Ga3Al3As2PSb3 (P31m), (10-10) face, 18.8 Å thin film by HSE06@PBE -> calculated smallest valence-to-conduction band gap at the same k-point 1.370 eV
beta-Ga2O3 (C2/m), (100) face, 17.9 Å thin film by vdW-DF2 -> calculated smallest valence-to-conduction band gap at the same k-point 2.152 eV [experiment: bulk Ga2O3 (β, C2/m): smallest direct gap = 4.9 eV (ARPES)]
CdSiAs2 (R3m), (11-20) face, 4.2 Å thin film by LDA -> calculated smallest valence-to-conduction band gap at the same k-point 1.072 eV [experiment: bulk CdSiAs2 (chalcopyrite, I-42d): band gap = 1.6 eV (298 K)]
In2GaAlP4 (P3m1), (11-20) surface, 10.1 Å film by HSE06@PBE -> calculated smallest valence-to-conduction band gap at the same k-point 2.222 eV